Compound; Space group; Case; Functional; Remark; Result
Zn11Ni8MgGe4; Imm2, no. 44; -; RPBE; −0.40 eV on another face; adsorption energy of O by RPBE 0.21 eV
Ni3GaN; Pm-3m; (100) surface; RPBE; -; "adsorption energy of O by RPBE 0.25 eV; adsorption energy of CO by RPBE -1.31 eV; adsorption energy of O less that of CO by RPBE 1.56 eV"
GaZnYGe(0001) surface; P-3m1, no. 164; -; RPBE; -; adsorption energy of O by RPBE -0.40 eV
Sn5In36CuNi17Na(010) surface; P1, no. 1; -; RPBE; -; "adsorption energy of O by RPBE 0.35 eV; adsorption energy of CO by RPBE -1.40 eV; adsorption energy of O less that of CO by RPBE 1.75 eV"
D024 Pt3Zr(0001) surface; P6_3/mmc, no. 194; -; RPBE; -; "adsorption energy of O by RPBE 0.25 eV; adsorption energy of CO by RPBE -1.25 eV; adsorption energy of O less that of CO by RPBE 1.50 eV"
Cu3Mg(0001) surface; R3m, no. 160; -; RPBE; -; "adsorption energy of O by RPBE 0.21 eV; adsorption energy of CO by RPBE -0.75 eV; adsorption energy of O less that of CO by RPBE 0.96 eV"
Ni2YbAs2(112) surface; P4/nmm, no. 129; -; RPBE; -; "adsorption energy of O by RPBE 0.09 eV; adsorption energy of CO by RPBE -1.28 eV; adsorption energy of O less that of CO by RPBE 1.37 eV"
Rh2Mn2Sb(115) surface; P-4m2, no. 115; -; RPBE; -; "adsorption energy of O by RPBE -0.28 eV; adsorption energy of CO by RPBE -1.13 eV; adsorption energy of O less that of CO by RPBE 0.86 eV"
Y2Ge5(114) surface; Immm, no. 71; slab: large; RPBE; -; adsorption energy of O by RPBE -0.97 eV
NiPd2Te4; P3m1; (0001) surface; RPBE; -; "adsorption energy of O by RPBE 1.86 eV; adsorption energy of OH by RPBE 1.01 eV; adsorption energy of O less that of OH by RPBE 0.85 eV"
AlCuNi2(112) surface; I4/mmm, no. 139; -; RPBE; -; "adsorption energy of O by RPBE -0.11 eV; adsorption energy of C by RPBE 2.56 eV; adsorption energy of C less that of O by RPBE 2.67 eV"
Bi2Na4S(101) surface; I4/mmm, no. 139; -; RPBE; relaxed again to a volume 9% larger than its try's; "adsorption energy of O by RPBE -0.03 eV; adsorption energy of CO by RPBE -0.14 eV; adsorption energy of O less that of CO by RPBE 0.12 eV"
Ag2CuSeBr2; Imm2; (010) surface, slab: large; RPBE; relaxed again to a b axis 10% longer than its try's; "adsorption energy of O by RPBE 2.22 eV; adsorption energy of OOH by RPBE 4.52 eV; adsorption energy of O less that of OOH by RPBE -2.30 eV"
Sn2AuSe4(0001) surface; R-3m, no. 166; -; RPBE; -; adsorption energy of O by RPBE 2.30 eV
Fe2NiAsTe2(001) surface; Cmcm, no. 63; slab: large; RPBE; -; "adsorption energy of O by RPBE 1.87 eV; adsorption energy of OH by RPBE 1.28 eV; adsorption energy of O less that of OH by RPBE 0.60 eV"
AlGa2Pt2(102) surface; P-4c2, no. 116; -; RPBE; -; "adsorption energy of O by RPBE -0.42 eV; adsorption energy of CO by RPBE -0.77 eV; adsorption energy of O less that of CO by RPBE 0.35 eV"
PbPd5As(112) surface; P4/mmm, no. 123; -; RPBE; -; "adsorption energy of O by RPBE 1.68 eV; adsorption energy of OH by RPBE 0.53 eV; adsorption energy of O less that of OH by RPBE 1.14 eV"
Ta2Ru4SnGe; P-3m1; (01-12) surface; RPBE; -; adsorption energy of O by RPBE -0.97 eV
AgAu2; P-3m1; (01-12) surface, slab: large; RPBE; -; "adsorption energy of O by RPBE 2.17 eV; adsorption energy of OH by RPBE 1.04 eV; adsorption energy of O less that of OH by RPBE 1.13 eV"
MoNb3TmS8(0001) surface; P6_3/mmc, no. 194; -; RPBE; -; "adsorption energy of O by RPBE 0.13 eV; adsorption energy of CO by RPBE -0.74 eV; adsorption energy of O less that of CO by RPBE 0.87 eV"
Pt4Pd4Rh4Li4Ge3Si3(100) surface; C2/m, no. 12; -; RPBE; -; "adsorption energy of O by RPBE 0.47 eV; adsorption energy of CO by RPBE -1.06 eV; adsorption energy of O less that of CO by RPBE 1.53 eV"
Ag4Ti5(001) surface; P4/nmm, no. 129; -; RPBE; -; adsorption energy of O by RPBE 1.26 eV
Y2CdGa3Ge; Cmcm; (010) surface; RPBE; -; adsorption energy of O by RPBE -0.73 eV
Ni13Co2(2-10) surface; P-1, no. 2; slab: large; RPBE; -; adsorption energy of O by RPBE 0.16 eV
SnRh4FeMn2(001) surface; Pmmn, no. 59; -; RPBE; -; adsorption energy of O by RPBE 0.62 eV
L10 NiPt; P4/mmm; (101) surface, slab: large; RPBE; -; adsorption energy of O by RPBE 0.87 eV
Mo16Ta2H3Te24(001) surface; P-1, no. 2; -; RPBE; -; "adsorption energy of O by RPBE -0.58 eV; adsorption energy of C by RPBE 3.48 eV; adsorption energy of C less that of O by RPBE 4.05 eV"
CdPd3(0001) surface; P6_3/mmc, no. 194; -; RPBE; -; "adsorption energy of O by RPBE 1.58 eV; adsorption energy of OH by RPBE 0.72 eV; adsorption energy of O less that of OH by RPBE 0.86 eV"
Ta6CsSi6N15F(0001) surface; P-6, no. 174; slab: large; RPBE; relaxed again to a c axis 15% longer than its try's; adsorption energy of O by RPBE 3.19 eV
Pd6Ca2Si; R-3m, no. 166; -; RPBE; +0.85 eV on another face; adsorption energy of O by RPBE 0.56 eV
PtTe; R-3m; (0001) surface, slab: large; RPBE; -; "adsorption energy of O by RPBE 2.07 eV; adsorption energy of OH by RPBE 1.03 eV; adsorption energy of O less that of OH by RPBE 1.04 eV"
CoScSi(101) surface; Pnma, no. 62; -; RPBE; -; adsorption energy of O by RPBE -1.84 eV